Within PBEsol, monoclinic Pb$_2$Sn$_2$SiGe$_5$ [C2] is found to have an average bond length from Si to its 4 closest atoms of 2.419 angstrom and an average bond length from Pb to its 4 closest atoms of 2.723 angstrom.
The point defect $\mathrm{Pb_{In}}$ (next to 1 In, 1 S and 2 Se) in a sheet of GaIn$_3$Se$_3$S (dopant: Pb, 16.7%) was studied in SCAN, where its calculated largest energy gap near the Fermi level equals 0.698 eV and its calculated E$_{LUMO}$ − E$_{HOMO}$ equals 0.000 eV.
rhombohedral ordered AlAs$_{0.25}$Sb$_{0.75}$ [R3m] was studied in PET-OMAD-S (machine-learned potential) (remark: without LO-TO splitting), where its top zone-centre optical mode equals 345 cm-1.
Within PBE, the point defect $\mathrm{Cu_{i}}^{0}$ in cubic magnesium cobalt sulfide [Fd$\bar{3}$m] (calculated in a cell of 28 atoms) (remark: doubtful: the moment doesn't fit the electron count, so bands are partly filled on this k-mesh) is found to have a cell spin magnetic moment of 0.717 μB and a highest spin moment of any atom of 0.403 μB.
a hexagonal AgLi$_2$P(0001) slab [P6$_3$/mmc] (11.4 Å thick film) was studied in PET-OMat-S (machine-learned potential), where its surface energy equals 0.44 J/m2.
Within rigid-ion Morse (force field), zinc-blende magnesium monoxide is found to have a Voigt–Reuss–Hill shear modulus of 29.95 GPa, a Hill Young's modulus E$_H$ of 83.03 GPa, a c$_{11}$ of 135.6 GPa, a c$_{12}$ of 114.2 GPa and a c$_{44}$ of 57.88 GPa. Measurements on MgO (Fm-3m) find a Young's modulus of 310 GPa (ceramic, 298 K). Measurements on MgO (periclase, Fm-3m) find a shear modulus of 131 GPa (298 K, isotropic aggregate (VRH)).
Within LDA, the point defect $\mathrm{V_{Sr}}^{0}$ in hexagonal Mg$_2$Sr [P6$_3$/mmc] (Mg-rich case, periodic cell with 36 atoms) is found to have an energy of formation of 1.20 eV.
Within r2SCAN+rVV10, the point defect $\mathrm{N_{O}}$ (site 1 of 5) in monoclinic Y$_2$GeSiO$_7$ [Cm] (substituted fraction x = 1/21) (remark: doubtful: it includes the strain energy of another functional's geometry) is found to have a substitution energy E$_{sub}$ of 5.08 eV.
Within PBE, cubic LaCa$_3$ [Pm$\bar{3}$m] (remark: doubtful) is found to have an electronic density of states near the Fermi level (within about 0.4 eV) of 1.782 states/eV per atom.
The (010) surface of Fe2PtNi [C2/m] (4.0 Å film) was studied in PBE, where its total magnetic moment per atom equals 1.76 Bohr magnetons per atom.
Within PBE+D3(BJ), monoclinic PtHfS$_4$ [P2/m] is found to have an incompressibility of 42 GPa.
a tetragonal cobalt distannide(101) slab [I4/mcm] (10.2 Å thick film) was studied in r2SCAN+rVV10, where its electronic density of states near the Fermi level (within about 0.2 eV) equals 0.672 states/eV per atom.
Within r2SCAN+SOC, monoclinic Ta$_4$ZrC$_5$ [C2/m] is found to have an electronic density of states near the Fermi level (within about 0.4 eV) of 0.277 states/eV per atom.
tetragonal titanium diantimonide [I4/mcm] was studied in LDA, where its electronic density of states near the Fermi level (within about 0.4 eV) equals 0.458 states/eV per atom.
K3NaTeSeO6 [P3] was studied in PBEsol, where its mean electronic dielectric constant ε$_∞$ equals 2.908, its directionally averaged long-wavelength refractive index equals 1.705 and its extraordinary minus ordinary refractive index equals -0.067.
GeSi4C [P3m1] was studied in LAK, where its electronic density of states near the Fermi level (within about 0.4 eV) equals 0.029 states/eV per atom.